Task: estimate the HSE06 (relaxed in HSE06) result for O-vacancy defect in low-density a-InGaZnO₄ (5.24 g cm⁻³) (model 3 (168 atoms/cell)) (remark: a learned potential made the glass; not checked against measurements; the RPA puts such levels lower in energy; corrected for the glass's own relaxation).
Answer: transition level below conduction band (+2/0, between each charge's most stable site) -0.02 eV

Q: What does DD-PBE0 give for O interstitial in amorphous Ga-Zn-O (Ga:Zn = 1:1) (where the defect of charge 0 is a peroxide species, first O coordinated to Ga at 1.93 Å and Zn at 2.02 Å, second to Zn at 1.96 and 1.96 Å) (remark: a learned potential made the glass; not checked against measurements, and a related check on crystals missed; a single hole may be bound too weakly; one site in one model; may include the glass's own relaxation)?
A: The transition level below conduction band (0/-1) is 1.73 eV, the transition level below conduction band (-1/-2) is 2.16 eV, the transition level above valence band (0/-1) is 2.68 eV and the transition level above valence band (-1/-2) is 2.25 eV.

Task: estimate the DD-PBE0 result for O_i in a-In₂O₃ (at a site where it rests at charge 0 as a peroxide ion, with O bonded to In at 2.20 Å, In at 2.49 Å, In at 2.58 Å, In at 2.65 Å, and O bonded to In at 2.21 Å, In at 2.27 Å, In at 2.31 Å) (remark: a learned potential made the glass; not checked against measurements, and a related check on crystals missed; a single hole may be bound too weakly; one site in one model; a lower form of another sort isn't counted).
Answer: transition level below conduction band (0/-1) 0.16 eV, transition level below conduction band (-1/-2) 1.43 eV, transition level above valence band (0/-1) 2.37 eV and transition level above valence band (-1/-2) 1.11 eV

Task: estimate the HISS result for interstitial O in amorphous In-Ga-Zn oxide (In:Ga:Zn = 10:1:1) (at a site where it rests at charge 0 as a peroxide ion, with O bonded to Ga at 1.86 Å, In at 2.40 Å, and O bonded to Zn at 2.19 Å, In at 2.20 Å, In at 2.22 Å) (remark: a learned potential made the glass; not checked against measurements, and a related check on crystals missed; a single hole may be bound too weakly; one site in one model; a lower form exists).
Answer: transition level below conduction band (-1/-2) 1.13 eV and transition level above valence band (-1/-2) 2.03 eV

Task: estimate the DD-RSH-CAM result for Ta on B's site in Al7BN8 (Cm) (an ordered alloy) (remark: spin-orbit coupling matters here, and is left out; less sure for a partly filled d or f shell; a charge may not be stable; the carriers may be the host's own).
Answer: transition level below conduction band (-2/-4) 0.02 eV

Task: estimate the hybrid DFT (HSE06) result for P at the Zr position in orthorhombic PbZrO₃ (remark: the host's gap is unsure; this method missed its lab check).
Answer: transition level below conduction band (+1/-1) 0.64 eV

Q: What does DFT (r2SCAN) give for N_O in amorphous Ga-Zn oxide (Ga:Zn = 2:1) (at an O position whose bonds measured 1.82 and 1.95 Å to Ga and 1.98 Å to Zn before the defect was introduced) (remark: a learned potential made the glass; not checked against measurements, and a related check on crystals missed; a single hole may be bound too weakly; one site in one model)?
A: The transition level below conduction band (+1/0) is 0.83 eV, the transition level below conduction band (0/-1) is 0.39 eV, the transition level above valence band (+1/0) is 1.10 eV and the transition level above valence band (0/-1) is 1.54 eV.

Q: What does hybrid DFT (HSE06) give for F on O's site in amorphous In-Ga-Zn oxide (In:Ga:Zn = 2:3:1) (at an O site originally bonded to Ga at 1.86 Å, Ga at 2.06 Å, In at 2.20 Å, In at 2.23 Å) (remark: a learned potential made the glass; not checked against measurements; one site in one model; one of its charges may have a lower form; includes a lasting rearrangement of the glass)?
A: The transition level below conduction band (+1/-1) is -0.47 eV.

Q: What does DFT (r2SCAN) give for H interstitial in amorphous In-Ga-Sn-O (In:Ga:Sn = 1:1:1) (avg. over sites) (remark: a learned potential made the glass; not checked against measurements; the RPA puts such levels lower in energy)?
A: The transition level below conduction band (+1/-1, counting only the hydride at -1) is -1.37 eV.

Task: estimate the DD-PBE0 result for interstitial O in amorphous In-Ga oxide (In:Ga = 1:1) (at a site where it rests at charge 0 as a peroxide ion, with O bonded to In at 2.26 Å, In at 2.31 Å, In at 2.41 Å, and O bonded to In at 2.16 Å, In at 2.30 Å) (remark: a learned potential made the glass; not checked against measurements, and a related check on crystals missed; a single hole may be bound too weakly; one site in one model; a lower form of another sort isn't counted).
Answer: transition level below conduction band (0/-1) 1.00 eV, transition level below conduction band (-1/-2) 1.99 eV, transition level above valence band (0/-1) 2.50 eV and transition level above valence band (-1/-2) 1.51 eV

Q: What does HISS give for O interstitial in amorphous In-Ga-O (In:Ga = 3:1) (site whose relaxed q = 0 state is a peroxy group, bonds in Å: first O to Ga 2.07, In 2.25 and In 2.61, second O to In 2.05 and 2.19) (remark: a learned potential made the glass; not checked against measurements, and a related check on crystals missed; a single hole may be bound too weakly; one site in one model; a lower form of another sort isn't counted)?
A: The transition level below conduction band (0/-1) is 1.02 eV and the transition level above valence band (0/-1) is 2.21 eV.

Q: What does hybrid DFT (HSE06) give for B on O's site in rutile TiO2 (P42/mnm) (remark: an unsure finite-size correction; the host's gap is unsure)?
A: The transition level below conduction band (+5/+4) is 0.12 eV.

Q: What does hybrid DFT (HSE06) give for O interstitial in amorphous In-Ga-Zn-O (In:Ga:Zn = 1:1:2) (where the defect of charge 0 is a peroxide species, each O coordinated to Ga and Zn, the first at 1.93 and 2.04 Å, the second at 1.89 and 1.97 Å, respectively) (remark: a learned potential made the glass; not checked against measurements, and a related check on crystals missed; the RPA puts such levels lower in energy; one site in one model; includes a lasting rearrangement of the glass)?
A: The transition level below conduction band (0/-2) is 1.37 eV.

Q: What does DFT (r2SCAN) give for O interstitial in amorphous In-Ga-Zn-O (In:Ga:Zn = 1:4:1) (where, in charge state 0, a peroxide bond joins an O lying 1.92 and 1.95 Å from two Ga atoms to an O lying 2.03 Å from Ga and 2.06 Å from Zn) (remark: a learned potential made the glass; not checked against measurements, and a related check on crystals missed; the RPA puts such levels lower in energy; one site in one model; includes a lasting rearrangement of the glass)?
A: The transition level below conduction band (0/-2) is 0.98 eV.

Task: estimate the DD-PBE0 result for F_O in amorphous Ga-Zn oxide (Ga:Zn = 5:1) (4-fold O site, pre-defect distances 1.90/1.92 Å to Ga and 2.01/2.12 Å to Zn) (remark: a learned potential made the glass; not checked against measurements; one site in one model; one of its charges may have a lower form; includes a lasting rearrangement of the glass).
Answer: transition level below conduction band (+1/-1) 0.10 eV

Q: What does DD-PBE0 give for V_O in amorphous In-Sn-Zn-O (In:Sn:Zn = 1:1:1 at. ratio) (avg. over sites) (remark: a learned potential made the glass; not checked against measurements; leaves out sites that trap nothing, so probably too deep for the whole film; some of its traps are shallow in r2SCAN, and may ionise in a larger cell)?
A: The transition level below conduction band (+2/0) is -0.09 eV, the transition level below conduction band (+2/0, after any downhill hop at each charge) is -0.21 eV and the transition level below conduction band (+2/0, with both charges kept at one site) is 0.22 eV.